First-principles data

| Compound | Space group | Functional | Result |
|---|---|---|---|
| La4Ag2Au3 | C2/m | DFT-r2SCAN | avg. Bader charge (La) 1.39 e; avg. Bader charge (Ag) -0.77 e; avg. Bader charge (Au) -1.34 e |
| Mg5Pd4Cu | P4/mmm | DFT-r2SCAN | R(450 nm) 56 %; R(550 nm) 68 %; R(633 nm) 75 %; R(650 nm) 76 % |
| CdZnO2 | Pna21 | DFT-r2SCAN | bulk modulus K 127 GPa |
| RbGeVTe3 | P21/m | r2SCAN+rVV10 | absolute local spin moment on V including SOC 2.09 μB; absolute local spin moment on Te including SOC 0.09 μB; total spin moment (SOC included) 2.03 μB per formula unit |